[WC] iridium diboride [Pmmn, no. 59], (100)-oriented surface, 7.8 Å thick film: average DOS within approximately ±0.2 eV of the Fermi level = 0.236 states/eV per atom
[r2SCAN meta-GGA] MnFe4Al3 [P4/mmm], (110) surface, 7.9 Å film: average DOS within approximately ±0.2 eV of the Fermi level = 0.533 states/eV per atom, spin polarization near the Fermi level = -35.60 %, max. atomic spin moment m_s = 3.960 μ_B
[GGA-PBEsol] InAg₂Mg₂ [P4/mbm, no. 127], (100)-oriented surface, 3.8 Å thick film (remark: doubtful): average DOS within approximately ±0.2 eV of the Fermi level = 0.479 states/eV per atom
[HSEsol] Zn₂Ag₃Mg₃ [Immm, no. 71], (010)-oriented surface, 11.2 Å thick film (remark: doubtful): average DOS within approximately ±0.2 eV of the Fermi level = 0.222 states/eV per atom
[DFT-LDA] Ag₈Ni [I4/mmm, no. 139]: average DOS within approximately ±0.2 eV of the Fermi level = 0.346 states/eV per atom
[GGA-PBEsol] ordered InAs₀.₄Sb₀.₆ [C2/m, no. 12], (100)-oriented surface, 11.9 Å thick film (remark: doubtful: the cells may differ in a second way, such as a distortion that only some of them made, so their differences needn't come from the stated change): average DOS within approximately ±0.2 eV of the Fermi level = 0.357 states/eV per atom
[r2SCAN+SOC] Hf₂CSe [R3m, no. 160], (112̄0)-oriented surface, 10.1 Å thick film: average DOS within approximately ±0.2 eV of the Fermi level = 0.320 states/eV per atom
[HSE06 hybrid DFT] ordered GaP₀.₅Sb₀.₅ [C2/m, no. 12], (010)-oriented surface, 7.3 Å thick film (remark: doubtful): average DOS within approximately ±0.2 eV of the Fermi level = 0.306 states/eV per atom
[optB88-vdW] CoCr₂ [I4/mmm, no. 139], (110)-oriented surface, 8.5 Å thick film: average DOS within approximately ±0.2 eV of the Fermi level = 1.185 states/eV per atom
[GGA-PBEsol] Cu₂Ac₂O₅ [C2/m, no. 12], (100)-oriented surface, 12.7 Å thick film: average DOS within approximately ±0.2 eV of the Fermi level = 0.237 states/eV per atom
[r2SCAN meta-GGA] ZnTi₅Sb₂ [I4/mcm, no. 140], (101)-oriented surface, 9.2 Å thick film: average DOS within approximately ±0.2 eV of the Fermi level = 1.036 states/eV per atom
[r2SCAN meta-GGA] BiMg₅, (101̄0)-oriented film, thickness ≈ 8 Å, indexed as {11-20} in the underlying hexagonal cell, In substituted for the outermost Mg (remark: doubtful): average DOS within approximately ±0.2 eV of the Fermi level = 0.351 states/eV per atom